m-Hf0.5Zr0.5O2 (111) slab in vacuum (P21/c, 6 cation layers), Hf and Zr in alternate planes, bare, doped with 1 La for Hf and 1 interstitial H per 49 Å² cell, dopants in the middle layers; r²SCAN+rVV10 (remark: not checked against measurements); mean effective coordination number of La: 6.7; mean bond length of La: 2.362 Å; mean Bader charge of La: 2.15 e; shortest distance from La to H: 2.88 Å; mean change in the bond vectors far from the dopants: 0.03 Å